Q: What does r2SCAN give for the point defect Pt(i) in GaAl7N8 (Cm, No. 8) (alloy with an ordered atomic arrangement)?
A: The shortest Pt–N separation, defect charge -2 is 2.02 Å.